Computed values

crystal	space group	functional	result
CaAg<sub>4</sub>Sb<sub>2</sub>	R-3m	DFT-r2SCAN	electronic DOS at the Fermi energy 0.13 per eV per atom
Tl2GeO3	Cmc21	r2SCAN+rVV10	valence-band density-of-states effective mass 3.1 m0; effective density of states in the valence band at room temperature 1.3e+20 cm⁻³; energy separation ΔE to the next valence band 0.00 eV
KPbP	P6<sub>3</sub>mc	r2SCAN+rVV10	minimum Pb–P interatomic distance 2.73 Å; minimum K–P interatomic distance 3.16 Å
LaGaSe2	Cm	r2SCAN+rVV10 shifted to the HSE06 gap	computed absorption onset relative to the band gap 0.60 eV; threshold energy for direct absorption of 10 per micrometer 1.96 eV; 589 nm absorption coefficient due to k-conserving transitions 15 per μm; ideal solar cell efficiency for a 0.5 μm thick absorber with direct absorption only 16.2 %
Zn<sub>2</sub>Ga<sub>5</sub>	C2/c	DFT-r2SCAN	real part ε<sub>1</sub> of the complex permittivity for 633 nm light -34; optical dielectric constant (imaginary part, 633 nm) 28
Li2AlBr5	Pnnm	r2SCAN+rVV10	heat of formation -1.5 eV atom⁻¹
TaCo4Zn3	I4/mmm	DFT-r2SCAN	Ta 5d PDOS per atom integrated over occupied states 4.3; barycentre of the filled part of the Ta 5d band referenced to the Fermi energy -2.90 eV; Co 3d PDOS per atom integrated over occupied states 8.0; barycentre of the filled part of the Co 3d band referenced to the Fermi energy -2.02 eV; Zn 3d PDOS per atom integrated over occupied states 9.9; barycentre of the filled part of the Zn 3d band referenced to the Fermi energy -7.22 eV
C12H10Br2N2	P21/c	r2SCAN+rVV10	mean net atomic charge of C from Bader analysis 0.17 e; mean net atomic charge of H from Bader analysis 0.09 e; mean net atomic charge of N from Bader analysis -1.29 e; mean net atomic charge of Br from Bader analysis -0.18 e